1. a-InGaZnO<sub>4</sub> (cooled at 3 K/ps) with interstitial O, at a site where it rests at charge 0 as a peroxide ion, with O bonded to In at 2.19 Å, In at 2.22 Å, Zn at 2.26 Å, and O bonded to Ga at 2.10 Å, Zn at 2.11 Å, Fermi level at the conduction band minimum, against ½O2: HISS (remark: a learned potential made the glass; not checked against measurements, and a related check on crystals missed; one site in one model) energy of formation for charge state 0 1.04 eV, energy of formation for charge state -2 -2.21 eV
2. fluorine interstitial (F_i) in a-In-Ga-Zn-O with In:Ga:Zn = 3:1:1, site of a threefold-coordinated fluoride anion at charge -1, F–In distances of 2.16, 2.25 and 2.49 Å, Fermi energy at the conduction band edge, with respect to ½F<sub>2</sub>: HSE06 (remark: a learned potential made the glass; not checked against measurements; one site in one model) energy of formation for charge state -1 -3.05 eV
3. Ru(CH3NC(CH2)NCH3)(Me-amd) adsorbed on Ru(10-11), Me-amd: N,N'-dimethylacetamidinate: r2SCAN+rVV10//rev-vdW-DF2 (remark: the same calculation in rev-vdW-DF2 missed its lab check) ΔE<sub>f</sub> [Ru(s), CH<sub>4</sub>(g), NH<sub>3</sub>(g), H<sub>2</sub>(g) reference] 6.06 eV
4. CH<sub>3</sub>CH(ads) on PtSi(011) (b < a < c setting) with outermost Si layer: optB88-vdW//rev-vdW-DF2 (remark: the same calculation in rev-vdW-DF2 missed its lab check) formation energy relative to CH<sub>4</sub>(g) and H<sub>2</sub>(g) 1.48 eV
5. substitutional chlorine impurity (Cl_O) in an amorphous oxide of In and Zn in the atomic ratio 1:3, O site with Zn–O = 2.02 Å and In–O = 2.11, 2.11, 2.45 Å before defect formation, E<sub>F</sub> = E<sub>CBM</sub>, chemical potentials from ½Cl<sub>2</sub> and ½O<sub>2</sub>: DD-PBE0 (remark: a learned potential made the glass; not checked against measurements; one site in one model) energy of formation for charge state +1 2.11 eV
6. O-O dimer formed by self-trapped holes (peroxide, defect charge +2) in an amorphous oxide with cation ratio In:Ga:Zn = 10:1:1, in a few-Å radius around an O site at the VB edge (original nearest neighbors Zn 1.91 Å, In 2.09 Å, In 2.11 Å), E<sub>F</sub> at the CB edge, perfect film as reference: HISS (remark: a learned potential made the glass; not checked against measurements, and a related check on crystals missed; one site in one model) energy of formation for charge state +2 3.09 eV
7. W(110) with adsorbed CH<sub>2</sub>CN: optB88-vdW//rev-vdW-DF2 (remark: the same calculation in rev-vdW-DF2 missed its lab check) ΔE<sub>form</sub> with CH<sub>4</sub>, NH<sub>3</sub> and H<sub>2</sub> gases as the energy reference 1.05 eV
8. NH<sub>2</sub> adsorbed on the (111) face of iridium with an existing adlayer of 1.2 EtCp/nm², A = 1.61 nm²: rev-vdW-DF2 (remark: this method missed its lab check on clean surfaces) formation energy relative to NH<sub>3</sub>(g) and H<sub>2</sub>(g) -0.29 eV
9. Co(0001) with adsorbed CH<sub>3</sub>N(C)CH<sub>2</sub>: optB88-vdW//rev-vdW-DF2 (remark: the same calculation in rev-vdW-DF2 missed its lab check) ΔE<sub>form</sub> with CH<sub>4</sub>, NH<sub>3</sub> and H<sub>2</sub> gases as the energy reference 3.40 eV
10. atomic O adsorbed on Mo(110) precovered with 8.0 O per nm², 1.12 nm² cell: RPBE//rev-vdW-DF2 (remark: the same calculation in rev-vdW-DF2 missed its lab check on clean surfaces) formation energy relative to H<sub>2</sub>O(g) and H<sub>2</sub>(g) -0.86 eV, E<sub>ads</sub> − E<sub>ads</sub>(clean surface), positive if weaker 0.55 eV
11. F_O in amorphous In-Ga-Zn-O (In:Ga:Zn = 2:2:1), O position with first-shell In at 2.05, 2.07, 2.14 Å in the undefected host, E<sub>F</sub> at the CB minimum, (1/2)F<sub>2</sub> and (1/2)O<sub>2</sub> as energy references: DD-PBE0 (remark: a learned potential made the glass; not checked against measurements; one site in one model) energy of formation for charge state +1 -0.65 eV
12. SiH<sub>2</sub>N(CH<sub>3</sub>)<sub>2</sub> adsorbate on Ru/Si-terminated RuSi(110) in the CsCl structure: optB88-vdW//rev-vdW-DF2 (remark: the same calculation in rev-vdW-DF2 missed its lab check) ΔE<sub>form</sub> (ref. CH<sub>4</sub>(g), NH<sub>3</sub>(g), SiH<sub>4</sub>(g), H<sub>2</sub>(g)) -0.28 eV